Computed values

- W2O4(PO4) (P2_12_12_1): r²SCAN+U CIE 1976 lightness 46, CIELAB a* (+ red, − green) -12, CIE b* 22, chroma (C*ab) 25